DFT results

At the DFT code (PBEsol) level, ZrO2: monoclinic ZrO2 with 1 Cl, 1 Nb and 1 O added, and 1 Zr removed, structure dcb401 shows an energy from the start of -0.05 eV.
At the r2SCAN meta-GGA level, FeWN2 (P63/mmc, no. 194) shows a volume of 9.8 Å³ per atom.
According to r2SCAN meta-GGA, Bi2Si3O9 (P63/m, no. 176) has a hole self-trapping energy of 0.31 eV and a depth of the self-trapped hole's level of 1.60 eV.
At the HSE06 hybrid DFT level, Be2PoTe (I-42d, no. 122) shows a computed band gap of 2.35 eV.
According to VASP (PBEsol with hybrid band edges), GaSb containing 10^19.15 Cd atoms/cm³, grown at 700 °C and anion richness 0.8 (0 = anion-poor, 1 = anion-rich) has a log10 of the holes per cm³ of 19.15, an acceptor level of 0.0118 eV and a supersaturation of -0.363 eV.
According to r2SCAN+rVV10, SrTh4N5 (P4/nmm, no. 129) has a magnetic moment of 0.00 μB per atom.
At the r2SCAN+D4 level, BOCl (P21/c, no. 14) shows a formation energy of -1.86 eV per atom.
At the r2SCAN meta-GGA level, LaYCu4 (P6/mmm, no. 191) shows a formation energy of -0.21 eV per atom.
At the HSE (33% exact exchange) level, 710 °C-grown GaN + 5% AlN alloy (anion share 1, Mg dopant at 10^15 atoms/cm³) shows an acceptor level of 0.483 eV.
At the r2SCAN meta-GGA level, the (0001) surface of CaPtAl4Si2 (R-3m) shows a surface energy of 1.11 J/m².
According to our DFT code (PBEsol), Si: silicon with 2 Pd and 1 H added, in charge state −1, structure 8fac2b has an energy from the start of 0.21 eV.
According to r2SCAN+rVV10, PbZr3Si4O16 (P-4m2) has a lowest optical vibration at Γ of 87 cm⁻¹ and a highest vibration at Γ, with the longitudinal shift of 1092 cm⁻¹.
According to r2SCAN meta-GGA, HfO2: polar orthorhombic HfO2 with 3 O removed, in charge state +2, structure e2a57e has an energy from the start of 0.12 eV.
According to r2SCAN+rVV10, RbLaPt4 (P-3m1, no. 164) has a formation energy of -0.63 eV per atom.
According to r2SCAN+rVV10, Na4MgHgF8 (P2/m, no. 10) has a magnetic moment of 0.00 μB per atom.
According to VASP (PBEsol), CuAlO2 grown at 880 °C (anion share 0.6, Cu share 1) with Mg at a doping level of 10^16.6 cm⁻³ has a log10 of the compensating charge per cm³ of 13.98.
At the r2SCAN meta-GGA level, In2O3: In2O3 with 1 N and 2 H added, in charge state −1, structure 776a2a shows an energy from the start of -3.04 eV.
According to r2SCAN meta-GGA, Na2SnF6 (P42/mnm) has a density of 3.61 g/cm³, an energy above competing phases of -61 meV/atom and a cohesive energy of 4.13 eV/atom. As measured, Na2SnF6 (tetragonal) has a density of 3.64 g/cm³.
According to r2SCAN meta-GGA, La2CeO5 (R-3m, no. 166) has a volume of 15.3 Å³ per atom.
According to r2SCAN meta-GGA, Ba4Cu2O7 (C2/m, no. 12) has a volume of 16.0 Å³ per atom.
According to r2SCAN+rVV10, the (100) CoSbTe surface (P21/c, no. 14) (non-spin-polarized) has a work function of 4.65 eV.
According to HSE (33% exact exchange), a cubic GaN crystal with 10^15.5 magnesium atoms per cubic centimeter, grown at a temperature of 750 °C and an anion share of 1 has an acceptor level of 0.351 eV.
According to r2SCAN meta-GGA, Pt2GeSb (Pmmn, no. 59) has a formation energy of -0.42 eV per atom.
According to HSE06+D3, ThZnAsN (R-3m, no. 166) has a formation energy of -1.29 eV per atom.